Calculated properties

α-cristobalite SiO2(101) with 4.9 single silanols per nm², band of the bend of OH bonded to Al and Si (one mode per cell) at the reacting site before the step Al-O-H* + HfCl4 → Al-O-HfCl3* + HCl (earlier: AlMe3 monomer binds at O-H and loses Me as CH4, then H2O replaces the grafted group's Me with OH, releasing CH4 (twice)), 1.6 nm² cell
functional: r2SCAN+rVV10
contrib. of named motion to band: 67 %

hydroxylated α-Al$_2$O$_3$(0001) (15.3 bridging OH/nm²), band of the Hf-O stretch of OH bonded to Hf (mixed with the symmetric Al-O stretch of OH bonded to two Al and Hf; one mode per cell) at the reacting site after the step O-HfCl3* + H2O → O-HfCl2(OH)* + HCl (earlier: HfCl4 binds at O-H and loses Cl as HCl), computational cell 1.4 nm² in area
functional: r2SCAN+rVV10
remark: the product may have lower forms; less sure, as it couples to atoms that were held
contrib. of named motion to band: 43 %